Calculated properties

| Formula | Theory | Remark | log10(k_f/s⁻¹) at 200 °C | log10(k_f/s⁻¹) at 300 °C | log10(k_f/s⁻¹) at 400 °C | log10 of the backward rate constant in site⁻¹ s⁻¹ at 300 °C and unit coverages |
|---|---|---|---|---|---|---|
| *CH3C(C)N → *CH3CC + *N on the Al/Ni-terminated NiAl(110) facet | harmonic transition-state theory on rev-vdW-DF2 | this method missed its lab check on barriers | 1.0 | 3.3 | 4.9 | 2.4 |